Formula & Space group & Theory & Result \\
\hline
Ba₄Ag₄Si₂Te₉ & Pbam & HSE & calculated minimum vertical gap between the valence and conduction bands 1.39 eV; calculated energy gap including spin-orbit interaction 0.95 eV \\
Ta₄CN₃ (100) & Pm-3m & r²SCAN & surface energy γ 1.2 J m-2 \\